With AM05, we obtain for BeMn$_3$Se$_4$ (R3m) (remark: not the ground state) a net spin moment of 1.87 Bohr magnetons per atom. With LAK, we obtain for TiRu3C (Pm-3m) a volume per atom of 13.2 Å^3/atom. Calculations on Tl2CdZnF6 (P4/mmm) (at 6 GPa) with LDA yield a volume per atom of 13.8 Å^3/atom. With r2SCAN+D3(BJ), we obtain for Hf2Te2Se5S3 (P1) a S–neighbour distance averaged over the 3 closest atoms of 2.608 Å.